With PBE0-D3(BJ), we obtain for the gas-phase reaction GaF(OH)2 → Ga(OH)2 + F a d(Ga-F) to the leaving ligand in the reactant of 1.746 Å, a total Wiberg-Mayer bond index to the leaving ligand of 0.67, a relaxed force constant of the breaking bond of 403 N/m, a QTAIM charge of the leaving ligand in the reactant of -0.73 e and a D_e to unrelaxed fragments of 516 kJ/mol.
With PBE0-D3(BJ), we obtain for the gas-phase reaction GaF → Ga + F a d(Ga-F) to the leaving ligand in the reactant of 1.783 Å, a total Wiberg-Mayer bond index to the leaving ligand of 0.75, a relaxed force constant of the breaking bond of 327 N/m, a QTAIM charge of the leaving ligand in the reactant of -0.77 e and a D_e to unrelaxed fragments of 573 kJ/mol.